First-principles data

Compound; Space group; Theory; Plasma frequency [eV]; Rms Fermi velocity [×10⁵ m/s]; Resistivity times mean free path [×10⁻¹⁶ Ω m²]; Lowest plasma frequency [eV]; Highest plasma frequency [eV]; Resistivity times mean free path along best axis [×10⁻¹⁶ Ω m²]
monoclinic Ca2MgCu2; C2/c; r2SCAN; 4.28; 5.47; 16.1; 3.99; 4.72; 14.0